Simulation summary

According to r²SCAN ΔSCF on r²SCAN+rVV10 geometries, a surface Ti atom (bonded to 5 N, and to C of the adsorbate; level with the adsorbate-free surface's top heavy atom) beside intact adsorbed acetylacetone (enol) on bare TiN (100) substrate (coverage 0.86 per nm²) (remark: its lab check passed, but had no case like this) has a core-level Ti 2p3/2 binding-energy shift (relative to the substrate's own line) of 0.23 eV, an initial-state part of the Ti 2p3/2 shift (relative to the substrate's own line) of 0.18 eV and a final-state (screening) part of the Ti 2p3/2 shift (relative to the substrate's own line) of 0.05 eV.

According to RPBE ΔSCF on r²SCAN+rVV10 geometries, a surface Ti atom (bonded to 8 Si, and to O of the adsorbate; level with the adsorbate-free surface's top heavy atom) beside intact adsorbed EtOH on bare C54-TiSi2(001) (coverage 0.64 per nm²) (remark: its lab check passed, but had no case like this; the thin slab distorts; the surface is metastable, as it has a lower form) has a core-level Ti 2p3/2 binding-energy shift (relative to the substrate's own line) of 0.66 eV.